DFT results

lithium hexafluorostannate in Fddd
functional: r²SCAN
calculated lowest direct bandgap: 6.47 eV

NiPt3O6 in Cmmm
functional: HSE
calculated lowest direct bandgap: 1.12 eV

thortveitite-type Sc2Ge2O7 in C2/m
functional: r²SCAN
calculated lowest direct bandgap: 5.17 eV

lithium iodide in F-43m
functional: HSE
calculated lowest direct bandgap: 5.08 eV
density: 2.55 g/cm3
decomposition energy ΔE_d (compound minus competing phases): 48 meV/atom
measured: LiI (Fm-3m): band gap 6.0 eV, density 4.08 g/cm³ (theoretical density)

monoclinic scandia
functional: GGA-PBE
calculated lowest direct bandgap: 3.78 eV
measured: Sc2O3 (Ia-3): band gap 6.0 eV (approximate)

ordered B2Se2.5S0.5 in P2_1/m
functional: HSE
calculated lowest direct bandgap: 2.58 eV

LiLuS2 (lithium lutetium sulfide) in R-3m
functional: HSE
calculated lowest direct bandgap: 4.23 eV
density: 5.25 g/cm3
decomposition energy ΔE_d (compound minus competing phases): -64 meV/atom

SrAl2Se4 in Cccm
functional: HSE
calculated lowest direct bandgap: 4.15 eV

CsCuH4 (cesium copper hydride) in P4/mmm
functional: r²SCAN
calculated lowest direct bandgap: 3.69 eV

Cs2SnCl4 in I4/mmm
functional: HSEsol
calculated lowest direct bandgap: 1.93 eV
density: 3.37 g/cm3
decomposition energy ΔE_d (compound minus competing phases): 17 meV/atom

Ba4Hg5O8I2 in P-1
functional: HSE
calculated lowest direct bandgap: 3.00 eV

sodium yttrium bromide in R-3
functional: HSE
calculated lowest direct bandgap: 5.80 eV

TlZr2O5F in Cm
functional: r2SCANh
calculated lowest direct bandgap: 3.12 eV
density: 7.43 g/cm3
decomposition energy ΔE_d (compound minus competing phases): 74 meV/atom

lithium sodium carbonate in P-6
functional: HSE
calculated lowest direct bandgap: 6.62 eV

palladium sulfate in C2/c
functional: HSE
calculated lowest direct bandgap: 3.23 eV
density: 3.78 g/cm3
decomposition energy ΔE_d (compound minus competing phases): -85 meV/atom

AgP3 (silver phosphide) in I-42d
functional: HSE
calculated lowest direct bandgap: 1.19 eV